First-principles data

When tetragonal GaAg2SrSi (I4mm, no. 107) is calculated with SevenNet-0 (machine-learned potential), the energy of formation is -0.3 eV per atom.

When rhombohedral LuBiO3 (R3c, no. 161) is calculated with DD-RSH-CAM, the theoretical smallest direct gap is 5.362 eV.

We ran LDA+U on cubic TiAg3LiSe4 (P-43m, no. 215) and found that its hole mass (harmonic mean over directions) is 0.513 m_e, its shear modulus (Hill average) is 13.59 GPa, its Young's modulus (Hill average) is 36.50 GPa, its elastic constant C11 is 63.92 GPa and its elastic constant C12 is 26.13 GPa.

We ran SevenNet-0+D3(BJ) (machine-learned potential) on YSc3Ga2N6 (P2/m) and found that its shear modulus (Hill average) is 108.6 GPa, its Young's modulus (Hill average) is 279.9 GPa, its Poisson's ratio (Hill average) is 0.288, its longitudinal speed of sound in a polycrystal is 8.196 km/s, its transverse speed of sound in a polycrystal is 4.470 km/s and its elastic Debye temperature is 659.8 K.

When cubic RuMo2 (Fd-3m, no. 227) is calculated with hybrid DFT (HSE06), the volume is 15 Å³ per atom.

When trigonal OsCaBaO6 (P3, no. 143) is calculated with MS0, the energy of mixing from Ca2OsO6 and Ba2OsO6 in the P-3 structure is 34.73 meV/atom.

We ran GW (G₀W₀@PBE) on cubic Na2KSb (Fm-3m, no. 225) (biaxial ε∥ = -1.6%, (001) plane) and found that its theoretical band gap is 1.7 eV. Experiment gives Na2KSb (cubic, AlCu2Mn type, Fm-3m) a band gap of 1.0 eV (p-type).

We ran optPBE-vdW on trigonal ZrCaTeO6 (P312, no. 149) and found that its mean electron mass is 0.56 electron masses.